Calculations on InCa2SrO (#123) with r2SCAN+rVV10 yield a hydrostatic bulk modulus of 51.0 GPa.
Calculations on CdMgTe2 (#122) with r2SCAN + SOC yield a valence split off energy of 0.83 eV, a valence spin splitting of 0.00 meV and a conduction spin splitting of 0.00 meV.
Calculations on NiCo (#141) with r2SCAN yield a field gradient Vzz (Co) of 1.71 ×10²¹ V/m², a field gradient's asymmetry (Co) of 0.00, a quadrupole coupling size (Co) of 17.3 MHz, a highest NQR line (Co) of 3.72 MHz, a field gradient Vzz (Ni) of 0.45 ×10²¹ V/m² and a field gradient's asymmetry (Ni) of 0.00.
Calculations on Ba2SrPd9 (R-3m) with r2SCAN yield a log moment slope with log volume of 8.24 and a hydrostatic bulk modulus of 95.2 GPa.
Calculations on HgRb3Cl5 (#140) with r2SCAN+rVV10 yield an electron mass (in the ab plane) of 0.86 m_e and an electron mass (along c) of 0.80 m_e.
Calculations on TiTlK2Br6 (#2) with r2SCAN+U+rVV10 yield a mean electron effective mass of 3.20 electron masses.
Calculations on TiZrTe4 (#10) with r2SCAN+rVV10 yield an electrons per atom (filled shells, Zr 4d) of 2.9, an electrons per atom (filled shells, Ti 3d) of 2.8, a band centre from the Fermi level (filled shells, Ti 3d) of -2.39 eV, an electrons per atom (filled shells, Te 5s) of 1.8, a band centre from the Fermi level (filled shells, Te 5s) of -11.16 eV and an electrons per atom (filled shells, Te 5p) of 4.4.
With HSE06, we obtain for KNa2CeBr6 (R3) a calculated least direct gap of 4.85 eV.